Computed values

Formula & System & Method & Remark & Equilibrium trap charge state with EF at Ev of a-InGaZn4O7 [e] & Stable defect charge for the Fermi level at the bottom of the conduction band of amorphous InGaZn4O7 [e] \\
\hline
an O vacancy with added 2 F near the interface of amorphous Al2O3 on amorphous InGaZn4O7 & 0.2 Å into the amorphous Al2O3 from interface 1 & HSE06 & one site in one model; shallow levels aren't counted & 2 & 0.00 \\